| compound | space group | functional | result |
|---|---|---|---|
| YAg2Al3 | P6/mmm | HSE06 | C33 192.4 GPa; C44 61.21 GPa; Poisson's ratio νH in the Hill approximation 0.229; longitudinal sound velocity vl (polycrystalline) 5.525 km/s; transverse wave speed cT in a polycrystalline solid 3.274 km/s; Debye temperature from elastic wave velocities 406.0 K |
| SrPdP | #109 | PBEsol | C33 165.2 GPa; C44 39.31 GPa; Poisson's ratio νH in the Hill approximation 0.309; longitudinal sound velocity vl (polycrystalline) 4.787 km/s; transverse wave speed cT in a polycrystalline solid 2.515 km/s; Debye temperature from elastic wave velocities 303.4 K |
| InAlPAs | #115 | PBEsol | C33 98.18 GPa; C44 45.56 GPa; Poisson's ratio νH in the Hill approximation 0.285; HV (empirical estimate) 5.281 GPa; longitudinal sound velocity vl (polycrystalline) 5.219 km/s; transverse wave speed cT in a polycrystalline solid 2.861 km/s |
| Pd3In2 | I4/mmm | PBEsol | C33 204.9 GPa; C44 60.47 GPa; Poisson's ratio νH in the Hill approximation 0.421 |